Computed values

stannite copper manganese tin selenide, (001) in-plane biaxial strain of +1% by LDA -> density of states N(E) averaged over approximately E$_F$ ± 0.2 eV 0.121 states/eV per atom, spin polarization P close to the Fermi level 19.63 %, maximum local spin moment 4.575 μ_B
Mo2TiSi3 (Amm2), -1.5% uniaxial strain along [010] by PBEsol -> density of states N(E) averaged over approximately E$_F$ ± 0.2 eV 0.157 states/eV per atom, strain energy per atom 3.185 meV atom⁻¹, axial stress under uniaxial loading (tensile positive) -4.936 GPa
ZrCu$_2$Ga (P6$_3$/mmc, no. 194), in the ZrCu$_2$Sn lattice by WC -> density of states N(E) averaged over approximately E$_F$ ± 0.2 eV 0.532 states/eV per atom
CuO (F-43m) by MS-B86bl -> density of states N(E) averaged over approximately E$_F$ ± 0.2 eV 1.202 states/eV per atom, mean Fermi speed 2.780 10⁵ m/s
Zr$_3$RuPd$_2$Al$_3$ (P$\bar{6}$2m, no. 189) by LAK -> density of states N(E) averaged over approximately E$_F$ ± 0.2 eV 0.636 states/eV per atom
MoTi$_4$C$_5$ (I4/m, no. 87) by r2SCAN -> density of states N(E) averaged over approximately E$_F$ ± 0.2 eV 0.283 states/eV per atom
1T-manganese diselenide (P$\bar{3}$m1, no. 164), +2.25% (0001) biaxial strain, out-of-plane dimension fixed by r2SCAN+rVV10+SOC -> density of states N(E) averaged over approximately E$_F$ ± 0.2 eV 0.278 states/eV per atom, maximum local spin moment 3.513 μ_B, largest magnitude of the atomic orbital moment μ$_L$ 0.023 μ_B; vs measured: unstrained MnSe2 (cubic, Pa-3): ordered moment 5 μB (for Mn, 4.2 K)
BaAu2Si2 (I4/mmm) by vdW-DF-cx -> density of states N(E) averaged over approximately E$_F$ ± 0.2 eV 0.372 states/eV per atom
Y$_4$Ga$_2$O (I4/mmm, no. 139) by PBEsol (remark: doubtful: the average over energy may be far from the value at the Fermi level itself, and can even change the other way) -> density of states N(E) averaged over approximately E$_F$ ± 0.2 eV 0.521 states/eV per atom
ZrAl$_2$Si$_2$ (P$\bar{3}$m1, no. 164) by r2SCAN -> density of states N(E) averaged over approximately E$_F$ ± 0.2 eV 0.236 states/eV per atom, intraband plasma frequency ω$_p$ (isotropic average) 3.204 eV, Drude plasma frequency for light polarized in the basal plane 3.760 eV, c-axis Drude plasma frequency 1.588 eV, ρ$_{0λ}$ averaged over transport directions 32.39 10⁻¹⁶ Ω m², (ρλ)_ab 23.76 10⁻¹⁶ Ω m²
AuPt$_2$ (P$\bar{3}$m1, no. 164), in the IrPt$_2$ lattice by r2SCAN-L -> density of states N(E) averaged over approximately E$_F$ ± 0.2 eV 1.200 states/eV per atom, mean Fermi speed 4.002 10⁵ m/s
Ag$_2$CuIn (I4/mmm, no. 139), in the Pd$_2$CuIn lattice by r2SCAN -> density of states N(E) averaged over approximately E$_F$ ± 0.2 eV 0.241 states/eV per atom, mean Fermi speed 14.38 10⁵ m/s, intraband plasma frequency ω$_p$ (isotropic average) 9.256 eV, Drude plasma frequency for light polarized in the basal plane 9.159 eV, c-axis Drude plasma frequency 9.447 eV, ρ$_{0λ}$ averaged over transport directions 8.278 10⁻¹⁶ Ω m²